DFT results

SnPt₃Sr₂ (R-3m); DFT-r2SCAN; Im ε_inter at ħω = 3 eV 6.5; Im ε_inter at ħω = 5 eV 5.3
Cu₃RhZr₄ (R-3m); DFT-r2SCAN; Im ε_inter at ħω = 0.5 eV 107; Im ε_inter at ħω = 0.75 eV 68; Im ε_inter at ħω = 1 eV 46; Im ε_inter at ħω = 1.25 eV 31; Im ε_inter at ħω = 1.5 eV 20; Im ε_inter at ħω = 2 eV 13
La4BiSb2P (P2/m); r2SCAN+rVV10; Im ε_inter at ħω = 3 eV 11; Im ε_inter at ħω = 5 eV 9.4
Ca2RhPdZn (Imm2); DFT-r2SCAN; Im ε_inter at ħω = 0.5 eV 42; Im ε_inter at ħω = 0.75 eV 29; Im ε_inter at ħω = 1 eV 17; Im ε_inter at ħω = 1.25 eV 15; Im ε_inter at ħω = 1.5 eV 14; Im ε_inter at ħω = 2 eV 12
IrSc₆P₂ (P-62m); DFT-r2SCAN; Im ε_inter at ħω = 3 eV 8.1; Im ε_inter at ħω = 5 eV 8.5
Pt₅Pd₂Mn (I4/mmm); DFT-r2SCAN; Im ε_inter at ħω = 0.5 eV 133; Im ε_inter at ħω = 0.75 eV 70; Im ε_inter at ħω = 1 eV 53; Im ε_inter at ħω = 1.25 eV 48; Im ε_inter at ħω = 1.5 eV 37; Im ε_inter at ħω = 2 eV 27
Rh₅Zr₂Sb (Pbam); DFT-r2SCAN; Im ε_inter at ħω = 0.5 eV 44; Im ε_inter at ħω = 0.75 eV 35; Im ε_inter at ħω = 1 eV 34; Im ε_inter at ħω = 1.25 eV 33; Im ε_inter at ħω = 1.5 eV 32; Im ε_inter at ħω = 2 eV 29
Sn₃In₁₂Sb (P4/mmm); DFT-r2SCAN; Im ε_inter at ħω = 0.5 eV 152; Im ε_inter at ħω = 0.75 eV 81; Im ε_inter at ħω = 1 eV 59; Im ε_inter at ħω = 1.25 eV 44; Im ε_inter at ħω = 1.5 eV 34; Im ε_inter at ħω = 2 eV 23